Computed values

Formula & Space group & Functional & Remark & Result \\
\hline
monoclinic IrSiS & P2$_1$/c & GGA-PBEsol & - & hole effective mass (harmonic mean over directions) 0.445 m0; Hill-averaged shear modulus G$_H$ 100.3 GPa; aggregate Young's modulus Y (VRH) 252.9 GPa; Voigt-Reuss-Hill Poisson ratio ν$_{VRH}$ 0.261; longitudinal sound speed in the polycrystalline material 5.887 km/s \\
orthorhombic MgCd$_4$SeTe$_4$ & Imm2 & mBJ & - & hole effective mass (harmonic mean over directions) 0.395 m0 \\
Cs2HgGeSe4 & I-4 & r²SCAN & - & hole effective mass (harmonic mean over directions) 1.036 m0; maximum phonon frequency at Γ (simulation cell) 261.3 1/cm \\
tetragonal Ba$_2$Sr$_2$Bi$_2$O & I4/mmm & GGA-PBEsol & - & hole effective mass (harmonic mean over directions) 0.195 m0; Hill-averaged shear modulus G$_H$ 21.97 GPa; aggregate Young's modulus Y (VRH) 55.23 GPa; elastic stiffness c11 78.78 GPa; elastic stiffness c12 16.77 GPa; elastic stiffness c13 23.05 GPa \\
cubic calcium gallate & Fd$\bar{3}$m & BEEF-vdW & - & hole effective mass (harmonic mean over directions) 3.750 m0; Hill-averaged shear modulus G$_H$ 37.92 GPa; aggregate Young's modulus Y (VRH) 104.3 GPa; elastic stiffness c11 156.3 GPa; elastic stiffness c12 129.7 GPa \\
orthorhombic MgZn$_3$TeS$_2$Se & Amm2 & r²SCAN & - & hole effective mass (harmonic mean over directions) 0.441 m0; maximum phonon frequency at Γ (simulation cell) 372.1 1/cm; mixing energy relative to MgZn$_3$S$_3$Se and MgZn$_3$Te$_3$Se in the Amm2 structure 60.91 meV/atom \\
monoclinic Cu$_2$InGaO$_4$ & P2/m & HLE17 & doubtful & hole effective mass (harmonic mean over directions) 1.695 m0 \\
Zn3BiClI2 & Pm & r²SCAN & - & hole effective mass (harmonic mean over directions) 0.141 m0 \\